First-principles data

CdSe [F-43m], (111) coherent twin boundary, a rotation twin; HSE06 on r2SCAN geometries (remark: not checked against measurements); fault energy -0.5 mJ/m²